DFT results

Within LDA, TiNbCo4 (F-43m) (+0.75% biaxial strain in the (001) plane) is found to have a density of states within about 0.2 eV of the Fermi level of 1.619 states/eV per atom and a largest spin moment on one atom of 0.001 μB.
Within LDA, tetragonal TiZrPb2O6 (No. 107) is found to have a formation energy of -2.75 eV per atom.
Co3NiGeSi3 (R3) was studied in SevenNet-l3i5 (machine-learned potential) (remark: without LO-TO splitting), where its highest zone-center phonon equals 393 cm⁻¹.
Within PBEsol, trigonal Sn2CuCo (No. 164) ((11-20) in-plane biaxial strain of -1%) is found to have a density of states within about 0.2 eV of the Fermi level of 0.625 states/eV per atom, a mean Fermi velocity of 5.507 10⁵ m/s, an energy relative to the unstrained cell of 1.963 meV/atom and a mean in-plane stress, positive in tension of -1.645 GPa.
Within PBEsol, tetragonal ZrHfO4 (No. 115) (+1.5% shear, axes [001] and [110]) (remark: without LO-TO splitting) is found to have a highest zone-center phonon of 656 cm⁻¹.
Within PBE, monoclinic LuYLa2O6 (No. 14) (+3% biaxial strain in (001), no Poisson relaxation) is found to have a calculated band gap of 4.24 eV.
Within PBEsol, Mn6In2CN (P4/mmm) (-1.5% biaxial strain in the (001) plane) is found to have a volume of 11.1 Å³ per atom.
Within PBE, monoclinic Ga3InO6 (No. 8) (remark: without LO-TO splitting) is found to have a highest zone-center phonon of 715 cm⁻¹.
Within PET-MAD-S 1.6 (machine-learned potential), orthorhombic Nb3TaP4 (No. 65) (remark: doubtful: it relaxed to a cell whose proportions differ from the given one's by over 8%; without LO-TO splitting) is found to have a highest zone-center phonon of 361 cm⁻¹.
Within PBE, an ultrathin sheet of SnHfZr2Te8 (-1.6% in-plane biaxial strain) is found to have a mean distance to the nearest neighbour of 2.893 Å, a height between the outermost atoms of 3.633 Å, a shortest distance from Sn to its first shell of neighbours of 3.020 Å and a longest distance from Sn to its first shell of neighbours of 3.040 Å.
Within r2SCAN, Na5LiS6 (Amm2) (-1.5% biaxial strain in the (001) plane) is found to have a hole mass (harmonic mean over directions) of 0.928 m_e, an energy relative to the unstrained cell of 1.963 meV/atom and a mean in-plane stress, positive in tension of -1.003 GPa.
Within PBEsol, trigonal B2NP (No. 156) (uniaxial [1-100] strain of +1%) is found to have an energy relative to the unstrained cell of 1.128 meV/atom and a uniaxial stress, positive in tension of 4.175 GPa.